| Crystal | Space group | Theory | ΔEf [eV/atom] |
|---|---|---|---|
| Mn2Co3Tl | Cmmm | BEEF-vdW | 0.26 |